With DFT-LDA, we obtain for orthorhombic perovskite YGaO$_3$ (remark: doubtful: it includes the strain energy of another functional's geometry) a formation energy of -3.10 eV per atom.

With DFT (PBE), we obtain for orthorhombic TlPbI$_3$ (Cmcm) (+3% shear deformation between [001] and [100]) (remark: without LO-TO splitting) a highest zone-center phonon of 97 cm⁻¹.

Calculations on monoclinic Sc$_3$In$_2$Al$_3$N$_8$ (C2/m) (C2/m ordered phase, 67% dissimilar pairs) with DFT (PBEsol) yield an energy relative to the C2/m order with 33% unlike pairs of 12.89 meV/atom.

With TPSS, we obtain for trigonal ordered Sn$_{0.25}$Si$_{0.75}$ (P3m1) (keeping the GeSi$_3$ lattice) a density of states within about 0.2 eV of the Fermi level of 0.094 states/eV per atom.

Calculations on monoclinic In$_5$GaNAs$_5$ (Cm) with MACE-MPA-0 (machine-learned potential) yield a formation energy of -0.14 eV per atom.

With DFT (PBE), we obtain for hexagonal NiBN$_2$ (P-6m2) a density of states within about 0.2 eV of the Fermi level of 0.433 states/eV per atom.

With revPBE+D3(BJ), we obtain for S1 Se1 Te1 Zn3 (P3m1, no. 156) a calculated band gap of 0.50 eV.

Calculations on trigonal Ge$_2$Ga$_2$Te$_5$ (P-3m1) (+1% (0001) biaxial strain) with DFT-LDA yield a mean in-plane stress, positive in tension of 0.834 GPa.